TaAu [#123]
functional: PET-OMat-S (machine-learned potential)
formation energy: -0.05 eV per atom